Computed values

WMo2AlN4 (P3m1) | PET-OMAD-S (machine-learned potential) | E_f: -0.54 eV atom⁻¹
WPd₂ (Immm) | GGA-PBEsol | E_f: -0.12 eV atom⁻¹
In₂Ga₃BP₆ (Pmm2) | r²SCAN | E_f: -0.29 eV atom⁻¹
BaGa6 (P4/mmm) | PET-MAD-S 1.6 (machine-learned potential) | E_f: -0.31 eV atom⁻¹
Zr₂ZnAl₃ (R3̄m) | r²SCAN | E_f: -0.59 eV atom⁻¹
Zn2Sn2As3Sb (C2) | DFT-LDA (remark: doubtful: it includes the strain energy of another functional's geometry) | E_f: -0.10 eV atom⁻¹
Ta₂Nb (P4/nmm) | r²SCAN | E_f: 0.00 eV atom⁻¹
Zr₂NiSb (Amm2) | GGA-PBEsol | E_f: -0.59 eV atom⁻¹